Crystal, Space group, Theory, Remark, Mean density of states in a window of roughly ±0.4 eV centred on EF [states/eV per atom]
trigonal Mo2VSi3C6, P3m1, SCAN+rVV10, doubtful: the cell isn't fully relaxed, 0.296